Q: What does DFT (r2SCAN) give for Hf₂V₄Al₃C₃ (C2/c, #15)?
A: The number of 5d electrons per hafnium atom in filled states is 3.0, the hafnium 5d band centre (filled states only, Fermi level at zero) is -2.92 eV, the number of 3d electrons per vanadium atom in filled states is 3.9, the vanadium 3d band centre (filled states only, Fermi level at zero) is -2.52 eV, the number of 3p electrons per aluminum atom in filled states is 2.5 and the aluminum 3p band centre (filled states only, Fermi level at zero) is -3.45 eV.

Task: estimate the DFT (r2SCAN) result for Nb₃Mn₇FeIn (P3m1, #156).
Answer: number of 4d electrons per niobium atom in filled states 4.4, niobium 4d band centre (filled states only, Fermi level at zero) -2.20 eV, number of 3d electrons per manganese atom in filled states 5.7, manganese 3d band centre (filled states only, Fermi level at zero) -2.53 eV, number of 3d electrons per iron atom in filled states 6.8 and iron 3d band centre (filled states only, Fermi level at zero) -2.11 eV

Task: estimate the r²SCAN+U result for MgFe₂Mo₂O₈Cl₂ (C2/m, #12).
Answer: number of 3p electrons per chlorine atom in filled states 5.7 and band center ε_3p − E_VBM of occupied Cl states -2.74 eV

Q: What does DFT (r2SCAN) give for Sc3Ir2Ga (P4/mmm)?
A: The number of 4p electrons per gallium atom in filled states is 2.5 and the gallium 4p band centre (filled states only, Fermi level at zero) is -2.76 eV.

Q: What does r²SCAN+rVV10 give for BiNbF₁₀ (P1̄, #2)?
A: The number of 6s electrons per bismuth atom in filled states is 0.9, the band center ε_6s − E_VBM of occupied Bi states is -7.76 eV, the number of 6p electrons per bismuth atom in filled states is 0.8, the band center ε_6p − E_VBM of occupied Bi states is -3.15 eV, the number of 4d electrons per niobium atom in filled states is 2.2 and the band center ε_4d − E_VBM of occupied Nb states is -3.19 eV.

Q: What does DFT (r2SCAN) give for Mg₅Si₃ (I4/mcm, #140)?
A: The number of 3p electrons per silicon atom in filled states is 4.1 and the silicon 3p band centre (filled states only, Fermi level at zero) is -2.90 eV.

Q: What does r²SCAN+U+rVV10 give for CoRe₂O₈·4H₂O (P1̄, #2)?
A: The number of 3d electrons per cobalt atom in filled states is 7.1, the band center ε_3d − E_VBM of occupied Co states is -2.01 eV, the number of 5d electrons per rhenium atom in filled states is 3.9, the band center ε_5d − E_VBM of occupied Re states is -5.40 eV, the number of 2p electrons per oxygen atom in filled states is 4.8 and the band center ε_2p − E_VBM of occupied O states is -3.56 eV.

Task: estimate the DFT (r2SCAN) result for Zr₂NiZn₃ (P6₃/mmc, #194).
Answer: number of 4d electrons per zirconium atom in filled states 3.4, zirconium 4d band centre (filled states only, Fermi level at zero) -1.66 eV, number of 3d electrons per nickel atom in filled states 8.9, nickel 3d band centre (filled states only, Fermi level at zero) -1.84 eV, number of 3d electrons per zinc atom in filled states 9.9 and zinc 3d band centre (filled states only, Fermi level at zero) -7.28 eV

Task: estimate the DFT (r2SCAN) result for Nb₁₂Ga₃Ge (Pmmm, #47).
Answer: number of 4s electrons per germanium atom in filled states 1.2, germanium 4s band centre (filled states only, Fermi level at zero) -9.39 eV, number of 4p electrons per germanium atom in filled states 2.9 and germanium 4p band centre (filled states only, Fermi level at zero) -3.44 eV

Q: What does r²SCAN+rVV10 give for YSe₂Cl₂ (C2/m, #12)?
A: The number of 4d electrons per yttrium atom in filled states is 1.7, the number of 4p electrons per selenium atom in filled states is 4.2, the band center ε_4p − E_VBM of occupied Se states is -2.62 eV, the number of 3p electrons per chlorine atom in filled states is 5.4 and the band center ε_3p − E_VBM of occupied Cl states is -2.75 eV.

Q: What does r²SCAN+rVV10 give for CsNa₂VSe₄ (I4̄2m, #121)?
A: The number of 5p electrons per cesium atom in filled states is 6.0, the band center ε_5p − E_VBM of occupied Cs states is -7.52 eV, the number of 3d electrons per vanadium atom in filled states is 3.7, the band center ε_3d − E_VBM of occupied V states is -1.96 eV, the number of 4p electrons per selenium atom in filled states is 4.8 and the band center ε_4p − E_VBM of occupied Se states is -1.48 eV.

Task: estimate the DFT (r2SCAN) result for La₂ZnGe₃ (Pmm2, #25).
Answer: number of 5d electrons per lanthanum atom in filled states 2.3, lanthanum 5d band centre (filled states only, Fermi level at zero) -2.16 eV, number of 4f electrons per lanthanum atom in filled states 0.1, lanthanum 4f band centre (filled states only, Fermi level at zero) -1.79 eV, number of 3d electrons per zinc atom in filled states 9.9 and zinc 3d band centre (filled states only, Fermi level at zero) -7.85 eV